Crystal & Symmetry & Case & experimental value & Method & Calculated electronic band gap [eV] \\
\hline
VNa3O4 & I-42m & (100) slab, 5.0 Å thin film & - & GGA-PBEsol & 2.83 \\
α-CaF2 & - & (111) slab, 12.5 Å thin film & bulk CaF2 (fluorite, Fm-3m): band gap = 12.0 eV & HSE06 hybrid DFT & 8.58 \\